Calculated properties

Q: What does r²SCAN+rVV10 give for the band of the O-H stretch of OH bonded to Hf and Si (one mode per cell) at the reacting site after the step O-H* + Hf(OEt)4 → O-Hf(OEt)3* + EtOH on α-cristobalite SiO₂(101) with a single-silanol density of 4.9 nm⁻² (supercell cross-section 1.6 nm²) (remark: the product may have lower forms)?
A: The mean length of the stretching bonds is 0.969 Å and the Cartesian force constant between the bond's two atoms (along the bond) is 46.1 eV/Å².